According to LDA, Ga<sub>4</sub>P<sub>2</sub>AsSb (010) (Cm, no. 8) (8.0 Å thick film) (remark: doubtful: it includes the strain energy of another functional's geometry) has a surface energy of 0.8 J/m2. According to PBEsol, MnAu<sub>2</sub> (001) (I4/mmm, no. 139) (12.9 Å thick film) has a surface energy of 1.6 J/m2. According to r²SCAN, the (11-20) surface of anti-CdCl2-type Cs2O (R-3m) (18.6 Å film) has a surface energy of 0.2 J/m2. According to PET-OMat-S (machine-learned potential), NbFeSb half-Heusler (110) (8.3 Å thick film) has a surface energy of 1.7 J/m2. At the PBE+D3(BJ) level, In<sub>3</sub>PSb<sub>2</sub> (010) (Imm2, no. 44) (6.7 Å thick film) (remark: doubtful: it includes the strain energy of another functional's geometry) shows a surface energy of 0.6 J/m2. At the PBE level, Zn<sub>5</sub>SSe<sub>3</sub>Te (010) (Imm2, no. 44) (4.0 Å thick film) (remark: doubtful: it includes the strain energy of another functional's geometry) shows a surface energy of 0.3 J/m2. According to PBEsol, NiZnS<sub>4</sub> (010) (P2<sub>1</sub>/c, no. 14) (5.7 Å thick film) has a surface energy of 0.3 J/m2. According to PBEsol, NaSn<sub>2</sub>As<sub>2</sub> (11-20) (R-3m, no. 166) (8.1 Å thick film) (remark: doubtful: it includes the strain energy of another functional's geometry) has a surface energy of 0.7 J/m2. At the PBEsol level, GeSi<sub>2</sub>C<sub>2</sub>Sn (010) (Cm, no. 8) (5.2 Å thick film) shows a surface energy of 1.5 J/m2. According to MACE-MPA-0+D3(BJ) (machine-learned potential), Li<sub>4</sub>CaN<sub>2</sub> (110) (I4<sub>1</sub>/amd, no. 141) (5.3 Å thick film) has a surface energy of 1.6 J/m2. In experiments on Fe (Im-3m), the mean surface energy is 1.95 J/m². According to MEAM (force field), bcc Fe (111) (Im-3m, no. 229) (4.9 Å thick film) has a surface energy of 2.5 J/m2. At the MACE-MPA-0 (machine-learned potential) level, NbP (110) (I4<sub>1</sub>md, no. 109) (7.1 Å thick film) shows a surface energy of 1.9 J/m2.